DFT results

HSE06 predicts that Sc2InGaO6 (R-3) (remark: doubtful: it includes the strain energy of another functional's geometry) has an excess enthalpy over a mechanical mixture of R$\bar{3}$ ScInO$_3$ and R$\bar{3}$ ScGaO$_3$ of 2.302 meV per atom.